Computed values

| formula | space group | theory | result |
|---|---|---|---|
| Cd2SSe | P3m1 | PBE+D3(BJ) | theoretical smallest direct gap 0.757 eV |
| SnSi3C2Ge2 | Pm | r²SCAN | shortest distance from Sn to its first shell of neighbours 2.225 Å; longest distance from Sn to its first shell of neighbours 2.246 Å |